Simulation summary

Compound & Symmetry & Functional & r²SCAN energy gap without spin-orbit interaction [eV] \\
\hline
Rb4CuAgP2 & #12 & r2SCAN & 1.34 \\
C4H7N3O5S & #9 & r2SCAN & 3.94 \\
Ca(ClO4)2·4H2O & #2 & r2SCAN & 6.38 \\
ZnAlON & Pmc21 & r2SCAN & 1.59 \\